N<sub>2</sub>TeZr<sub>2</sub> (P6<sub>3</sub>/mmc), biaxial ε<sub>∥</sub> = -1%, (0001) plane; r2SCAN (remark: without LO-TO splitting); ω<sub>max</sub>(Γ) 583 cm^-1
Ag<sub>8</sub>Al (I4/mmm), biaxial ε<sub>∥</sub> = -3%, (110) plane; r2SCAN (remark: without LO-TO splitting); ω<sub>max</sub>(Γ) 211 cm^-1
PbSe<sub>5</sub>Sn<sub>4</sub> (I4/m), under 8 GPa; LDA (remark: without LO-TO splitting); ω<sub>max</sub>(Γ) 158 cm^-1
TeV<sub>2</sub> (P4/nmm); HSE06+D3(BJ) (remark: without LO-TO splitting); ω<sub>max</sub>(Γ) 343 cm^-1